Computed values

tetragonal Cu3Si (space group I4/mmm, no. 139), spin-paired calculation / r2SCAN / density 7.82 g/cm^3 / cohesive energy of the solid 4.13 eV/atom / total density of states (TDOS) at E_F 0.289 per eV per atom
rhombohedral C3Sb5As (space group R-3m, no. 166) / r2SCAN+rVV10 / density 5.44 g/cm^3 / E_hull (compound itself excluded from the hull) 50 meV per atom / cohesive energy of the solid 4.42 eV/atom / total density of states (TDOS) at E_F 0.11 per eV per atom
Ag5TiS4 (space group P-1) / r2SCAN+rVV10 / density 6.18 g/cm^3 / E_hull (compound itself excluded from the hull) 37 meV per atom / cohesive energy of the solid 3.79 eV/atom
hexagonal NiTe / r2SCAN+rVV10 / density 8.59 g/cm^3 / cohesive energy of the solid 3.88 eV/atom / total density of states (TDOS) at E_F 0.65 per eV per atom [experiment: density 8.37 g/cm³ (NiAs type, X-ray density, X-ray powder diffraction), cohesive energy 660 kJ/mol (heats of formation)]
AgMnSbO4F2 (space group P21/c) / r2SCAN+U+rVV10 / density 5.88 g/cm^3 / E_hull (compound itself excluded from the hull) 7 meV per atom
triclinic In2Sn3Si2 (space group P1, no. 1) / r2SCAN / density 5.30 g/cm^3 / E_hull (compound itself excluded from the hull) 73 meV per atom / cohesive energy of the solid 3.34 eV/atom / total density of states (TDOS) at E_F 0.24 per eV per atom
cubic MoO3 (space group I23, no. 197) / r2SCAN+U / density 4.47 g/cm^3 / E_hull (compound itself excluded from the hull) -35 meV per atom [experiment: MoO3 (Pnma): density 4.7 g/cm³ (298 K)]
monoclinic Mg6As (space group Pm, no. 6) / r2SCAN / density 2.34 g/cm^3 / E_hull (compound itself excluded from the hull) 53 meV per atom / cohesive energy of the solid 2.11 eV/atom / total density of states (TDOS) at E_F 0.28 per eV per atom
Ta3AgSi (space group P4/mbm) / r2SCAN / density 13.42 g/cm^3 / E_hull (compound itself excluded from the hull) 362 meV per atom / cohesive energy of the solid 6.31 eV/atom / total density of states (TDOS) at E_F 0.54 per eV per atom
tetragonal AlPO4 (space group P4/m, no. 83) / r2SCAN / density 3.48 g/cm^3 / E_hull (compound itself excluded from the hull) 371 meV per atom / cohesive energy of the solid 5.55 eV/atom [experiment: AlPO4 (phase not stated): density 2.56 g/cm³ (specific gravity)]
trigonal Ga2Se (space group P-3m1, no. 164) / r2SCAN+rVV10 / density 5.29 g/cm^3 / E_hull (compound itself excluded from the hull) 48 meV per atom / cohesive energy of the solid 3.33 eV/atom / total density of states (TDOS) at E_F 0.11 per eV per atom [experiment: Ga2Se (phase not stated): density 5.02 g/cm³]
tetragonal Pb2ZrTiO6 (space group I4mm, no. 107) / r2SCAN / density 7.94 g/cm^3 / E_hull (compound itself excluded from the hull) 31 meV per atom / cohesive energy of the solid 5.92 eV/atom
tetragonal AgScS2 (space group I41md, no. 109) / r2SCAN / density 4.58 g/cm^3 / E_hull (compound itself excluded from the hull) 47 meV per atom / cohesive energy of the solid 4.58 eV/atom
monoclinic Ca4SnO5 (space group P21/m, no. 11) / r2SCAN / density 4.06 g/cm^3 / E_hull (compound itself excluded from the hull) 71 meV per atom / cohesive energy of the solid 5.40 eV/atom
trigonal RbFeMo2O8 (space group P-3, no. 147) / r2SCAN+U / density 3.72 g/cm^3 / E_hull (compound itself excluded from the hull) -10 meV per atom
hexagonal Li3P (space group P63/mmc, no. 194) / r2SCAN / density 1.47 g/cm^3 / E_hull (compound itself excluded from the hull) -114 meV per atom / cohesive energy of the solid 2.83 eV/atom [experiment: density 1.43 g/cm³ (Na3As type, 298 K)]
rhombohedral Th3SiPON (space group R3m, no. 160) / r2SCAN / density 8.55 g/cm^3 / E_hull (compound itself excluded from the hull) 70 meV per atom / cohesive energy of the solid 6.76 eV/atom / total density of states (TDOS) at E_F 0.06 per eV per atom
orthorhombic NiIrCl5 (space group Immm, no. 71) / r2SCAN+U+rVV10 / density 3.72 g/cm^3 / E_hull (compound itself excluded from the hull) 298 meV per atom / total density of states (TDOS) at E_F 0.31 per eV per atom
monoclinic Ti3Te7 (space group C2/m, no. 12) / r2SCAN+rVV10 / density 6.02 g/cm^3 / E_hull (compound itself excluded from the hull) 10 meV per atom / cohesive energy of the solid 3.97 eV/atom / total density of states (TDOS) at E_F 0.37 per eV per atom
CoB (space group Cmcm) / r2SCAN / density 7.58 g/cm^3 / cohesive energy of the solid 5.73 eV/atom / total density of states (TDOS) at E_F 0.299 per eV per atom [experiment: CoB (orthorhombic, Pnma): density 7.32 g/cm³]
orthorhombic BaPd3Si5 (space group Pmmn, no. 59) / r2SCAN / density 6.15 g/cm^3 / E_hull (compound itself excluded from the hull) 108 meV per atom / cohesive energy of the solid 4.62 eV/atom / total density of states (TDOS) at E_F 0.29 per eV per atom
trigonal ZrWSe4 (space group P3, no. 143) / r2SCAN+rVV10 / density 6.80 g/cm^3 / E_hull (compound itself excluded from the hull) 50 meV per atom / cohesive energy of the solid 5.24 eV/atom / total density of states (TDOS) at E_F 0.19 per eV per atom
trigonal W7Ge3 (space group P-3m1, no. 164) / r2SCAN / density 13.46 g/cm^3 / E_hull (compound itself excluded from the hull) 114 meV per atom / cohesive energy of the solid 6.63 eV/atom / total density of states (TDOS) at E_F 0.36 per eV per atom
trigonal Fe3InO6 (space group P-3m1, no. 164) / r2SCAN+rVV10 / density 5.69 g/cm^3 / E_hull (compound itself excluded from the hull) 79 meV per atom / cohesive energy of the solid 5.15 eV/atom